Calculated properties

r²SCAN+rVV10 and r²SCAN predicts that O4 S1 Sn1 [P-1] has an electron Fröhlich parameter αe of 3.59, an electron polaron binding energy of 164 meV, a polaron mass for electrons of 1.7 mₑ, a Fröhlich polaron coupling constant for holes of 4.70, a binding energy of the hole polaron of 218 meV and a polaron mass for holes of 4.5 mₑ.

r²SCAN+U predicts that Co1 Cr1 F6 [P-1] has a largest phonon frequency in the Brillouin zone of 628 cm^-1, a highest zone-center longitudinal optical phonon frequency of 625 cm^-1, a mean phonon frequency of 313 cm^-1, a Debye temperature from the mean phonon frequency of 601 K, a widest gap in the phonon density of states of 0 cm^-1 and a ZPE of 58.3 meV per atom.

r²SCAN+rVV10 gives SrCa4Se5 [C2/m] (at 600 K) a heat-carrier mean free path (median) of 16 nm, a κ-weighted median phonon speed of 2.4 km/s and a thermal-conductivity-weighted median phonon lifetime of 6.6 ps.

DFT (r2SCAN) predicts that Mg4 N4 Ti1 [P-1] has an average LO phonon energy of 80 meV.